DFT results

## reactant complex (RC) of the protolysis PtF₆(g) + HI(g) → PtF₅I(g) + HF(g), triplet electronic state
ωB97X-D3(BJ) results
separation of the hydrogen and fluorine atoms between which the reaction forms a bond: 2.60 angstrom
H–F Mayer BO (bond made in the reaction): 0.00

## saddle point for the gas-phase Rh(NH₂)₂F₄ + NH₃ → Rh(NH₂)₃F₃ + HF protonolysis reaction, doublet pathway
ωB97X-D3(BJ) results
remark: spin-contaminated
incipient H–F bond distance: 1.17 angstrom
Mayer's bond order for the nascent hydrogen-fluorine bond: 0.46